- B2 GaRh (Pm-3m), neutral vacant Rh site, supercell size: 32 atoms, chemical potential limit: Rh-rich: OFR2 (remark: doubtful: it includes the strain energy of another functional's geometry) defect formation energy 1.16 eV
- La5SnTe4 (I4/m): MACE-MPA-0 (machine-learned potential) (remark: without LO-TO splitting) top optical phonon 131 cm⁻¹